DFT results

An O atom (bonded to 3 Ga; 3.03 Å from the defect) at interstitial H (charge -1; as H on metal; nearest metals Ga at 1.6 Å, Zn at 1.7 Å, In at 2.9 Å, Zn at 3.0 Å and Zn at 3.5 Å) in amorphous InGaZnO$_4$ (a-InGaZnO$_4$) was studied in LAK on r²SCAN geometries (remark: such values missed their lab check; a learned potential made the glass; usually not the lowest form at this charge; includes a lasting rearrangement of the glass), where its oxygen-17 quadrupolar coupling C_Q equals 4.51 MHz.
Within HSE06 on r²SCAN geometries, an O atom (bonded to 1 In and 2 Zn; 3.13 Å from the defect) at interstitial H (charge +1; as a hydroxyl; nearest metals In at 2.5 Å, Zn at 2.7 Å, In at 2.8 Å, Ga at 2.9 Å and In at 3.1 Å) in amorphous In-Ga-Zn oxide (In:Ga:Zn = 2:1:2) (remark: such values missed their lab check; a learned potential made the glass) is found to have an oxygen-17 quadrupolar coupling C_Q of 4.41 MHz.
Within LAK on r²SCAN geometries, an O atom (bonded to 2 In and 2 Zn at 2.09 to 2.28 Å) in amorphous In-Ga-Zn oxide (In:Ga:Zn = 2:1:1) (defect-free, quenched sample 5) (remark: such values missed their lab check; a learned potential made the glass) is found to have an oxygen-17 quadrupolar coupling C_Q of -4.10 MHz.
Within HSE06 on r²SCAN geometries, an O atom (bonded to 3 Ga; 3.39 Å from the defect) at interstitial H (charge +1; as a hydroxyl; nearest metals Zn at 2.4 Å, Zn at 2.5 Å, Zn at 2.7 Å, Ga at 3.1 Å and Ga at 3.1 Å) in amorphous indium gallium zinc oxide with an atomic ratio of In:Ga:Zn = 1:2:1 (remark: such values missed their lab check; a learned potential made the glass) is found to have an oxygen-17 quadrupolar coupling C_Q of 5.71 MHz.